When the polar Pca2₁ phase of Hf0.5Zr0.5O2 with 3.12 cat.% Sc and F on 1.56% of anion sites (stress-free, one quasi-random Zr16Hf15ScO63F cell, single domain, axis 1 the long one and 3 along the polarization as counted from fluorite) is calculated with PBEsol (remark: not checked against measurements), the piezoelectric strain coefficient d33 is -2.1 pm/V, the piezoelectric strain coefficient d31 is -2.4 pm/V, the piezoelectric strain coefficient d32 is -2.4 pm/V, the piezoelectric strain coefficient d15 is -2.9 pm/V, the piezoelectric strain coefficient d24 is 8.2 pm/V and the effective thin-film piezoelectric constant d33,f, clamped in plane, along c is -3.69 pm/V.

When polar orthorhombic (Pca21) ZrO2 with Ba on 6.25% of the cation sites and Nb on 12.5% of the cation sites (stress-free, one quasi-random Zr26Nb4Ba2O64 cell, single domain, axis 1 the long one and 3 along the polarization as counted from fluorite) is calculated with HSE06 (remark: not checked against measurements), the piezoelectric strain coefficient d33 is -5.2 pm/V, the piezoelectric strain coefficient d31 is -18.9 pm/V, the piezoelectric strain coefficient d32 is -5.2 pm/V, the piezoelectric strain coefficient d15 is -10.1 pm/V, the piezoelectric strain coefficient d24 is 4.5 pm/V and the effective thin-film piezoelectric constant d33,f, clamped in plane, along c is -8.42 pm/V.

When the polar Pca2₁ phase of ZrO2 with 3.12 cat.% Y and H on 1.56% of anion sites (stress-free, one quasi-random Zr31YO63H cell, single domain, axis 1 the long one and 3 along the polarization as counted from fluorite) is calculated with r²SCAN+rVV10 (remark: not checked against measurements), the piezoelectric strain coefficient d33 is -2.6 pm/V, the piezoelectric strain coefficient d31 is -2.2 pm/V, the piezoelectric strain coefficient d32 is -3.2 pm/V, the piezoelectric strain coefficient d15 is -2.7 pm/V, the piezoelectric strain coefficient d24 is 8.2 pm/V and the effective thin-film piezoelectric constant d33,f, clamped in plane, along c is -4.34 pm/V.

We ran PBEsol on polar orthorhombic (Pca21) Hf0.75Zr0.25O2 with Ge on 3.12% of the cation sites (stress-free, one quasi-random Hf23Zr8GeO64 cell, single domain, axis 1 the long one and 3 along the polarization as counted from fluorite) (remark: not checked against measurements) and found that its piezoelectric strain coefficient d33 is -2.1 pm/V, its piezoelectric strain coefficient d31 is -3.9 pm/V, its piezoelectric strain coefficient d32 is -2.0 pm/V, its piezoelectric strain coefficient d15 is -3.9 pm/V, its piezoelectric strain coefficient d24 is 8.7 pm/V and its effective thin-film piezoelectric constant d33,f, clamped in plane, along c is -3.89 pm/V.

We ran r²SCAN on polar orthorhombic (Pca21) HfO2 with La on 6.25% of the cation sites and W on 3.12% of the cation sites (stress-free, one quasi-random Hf29La2WO64 cell, single domain, axis 1 the long one and 3 along the polarization as counted from fluorite) (remark: not checked against measurements) and found that its piezoelectric strain coefficient d33 is -2.0 pm/V, its piezoelectric strain coefficient d31 is -6.9 pm/V, its piezoelectric strain coefficient d32 is -1.4 pm/V, its piezoelectric strain coefficient d15 is -4.7 pm/V, its piezoelectric strain coefficient d24 is 6.3 pm/V and its effective thin-film piezoelectric constant d33,f, clamped in plane, along c is -4.14 pm/V.

When w-ZnO with 2.08% Ge and 2.08% compensating vacancies on the cation sublattice (stress-free, one quasi-random Zn46GeO48 cell, single domain) is calculated with LDA (remark: the same calculation in r2SCAN+rVV10 missed its lab check), the piezoelectric strain coefficient d33 is 12.1 pm/V, the piezoelectric strain coefficient d31 is -6.2 pm/V, the piezoelectric strain coefficient d15 is -14.3 pm/V and the effective thin-film piezoelectric constant d33,f, clamped in plane, along c is 5.81 pm/V.

We ran LDA on the polar Pca2₁ phase of Hf0.5Zr0.5O2 with 12.5 cat.% Y and F on 6.25% of anion sites (stress-free, one quasi-random Hf14Zr14Y4O60F4 cell, single domain, axis 1 the long one and 3 along the polarization as counted from fluorite) (remark: not checked against measurements) and found that its piezoelectric strain coefficient d33 is -2.8 pm/V, its piezoelectric strain coefficient d31 is -0.7 pm/V, its piezoelectric strain coefficient d32 is -2.0 pm/V, its piezoelectric strain coefficient d15 is -1.3 pm/V, its piezoelectric strain coefficient d24 is 8.3 pm/V and its effective thin-film piezoelectric constant d33,f, clamped in plane, along c is -3.79 pm/V.

When Pr-doped polar orthorhombic ZrO2 (Pca2₁) with Pr on 12.5% of cation sites and charge-compensating vacancies on 3.12% of O sites (stress-free, one quasi-random Zr28Pr4O62 cell, single domain, axis 1 the long one and 3 along the polarization as counted from fluorite) is calculated with r²SCAN+rVV10 (remark: not checked against measurements; the polar phase is strongly distorted), the piezoelectric strain coefficient d33 is 0.0 pm/V, the piezoelectric strain coefficient d31 is 0.8 pm/V, the piezoelectric strain coefficient d32 is -1.8 pm/V, the piezoelectric strain coefficient d15 is 3.8 pm/V, the piezoelectric strain coefficient d24 is 12.1 pm/V and the effective thin-film piezoelectric constant d33,f, clamped in plane, along c is -0.49 pm/V.

When Sc-doped polar orthorhombic Hf0.25Zr0.75O2 (Pca2₁) with Sc on 12.5% of cation sites and charge-compensating vacancies on 3.12% of O sites (stress-free, one quasi-random Zr21Hf7Sc4O62 cell, single domain, axis 1 the long one and 3 along the polarization as counted from fluorite) is calculated with PBEsol (remark: not checked against measurements; functionals disagree widely), the piezoelectric strain coefficient d33 is -0.2 pm/V and the effective thin-film piezoelectric constant d33,f, clamped in plane, along c is -0.45 pm/V.

We ran LDA on polar orthorhombic (Pca21) Hf0.5Zr0.5O2 with Sr on 6.25% of the cation sites and Nb on 12.5% of the cation sites (stress-free, one quasi-random Hf13Zr13Nb4Sr2O64 cell, single domain, axis 1 the long one and 3 along the polarization as counted from fluorite) (remark: not checked against measurements) and found that its piezoelectric strain coefficient d33 is -1.5 pm/V, its piezoelectric strain coefficient d31 is -1.6 pm/V, its piezoelectric strain coefficient d32 is -4.0 pm/V, its piezoelectric strain coefficient d15 is -0.5 pm/V, its piezoelectric strain coefficient d24 is 13.6 pm/V and its effective thin-film piezoelectric constant d33,f, clamped in plane, along c is -3.30 pm/V.

When Pr-doped polar orthorhombic Hf0.5Zr0.5O2 (Pca2₁) with Pr on 18.8% of cation sites and charge-compensating vacancies on 4.69% of O sites (stress-free, one quasi-random Hf13Zr13Pr6O61 cell, single domain, axis 1 the long one and 3 along the polarization as counted from fluorite) is calculated with r²SCAN+rVV10 (remark: not checked against measurements; the polar phase is strongly distorted), the piezoelectric strain coefficient d33 is -0.2 pm/V, the piezoelectric strain coefficient d31 is 2.5 pm/V, the piezoelectric strain coefficient d32 is -1.7 pm/V, the piezoelectric strain coefficient d15 is 4.9 pm/V, the piezoelectric strain coefficient d24 is 10.7 pm/V and the effective thin-film piezoelectric constant d33,f, clamped in plane, along c is -0.05 pm/V.

When polar orthorhombic (Pca21) ZrO2 with Ge on 3.12% of the cation sites and Ce on 3.12% of the cation sites (stress-free, one quasi-random Zr30GeCeO64 cell, single domain, axis 1 the long one and 3 along the polarization as counted from fluorite) is calculated with r²SCAN+rVV10 (remark: not checked against measurements), the piezoelectric strain coefficient d33 is -2.8 pm/V, the piezoelectric strain coefficient d31 is -3.3 pm/V, the piezoelectric strain coefficient d32 is -3.2 pm/V, the piezoelectric strain coefficient d15 is -3.2 pm/V, the piezoelectric strain coefficient d24 is 10.0 pm/V and the effective thin-film piezoelectric constant d33,f, clamped in plane, along c is -4.79 pm/V.